Calculated properties

an isolated pair of neutral Kr and Te atoms, lowest electronic state found, relative to the separate atoms by scalar-relativistic MP2 (remark: not checked against measurements) => E$_{int}$ at R = 0.4 Å 5238.3 eV, E$_{int}$ at R = 0.45 Å 3708.6 eV, E$_{int}$ at R = 0.5 Å 2716.4 eV, E$_{int}$ at R = 0.6 Å 1569.8 eV, E$_{int}$ at R = 0.7 Å 951.6 eV, E$_{int}$ at R = 0.8 Å 579.8 eV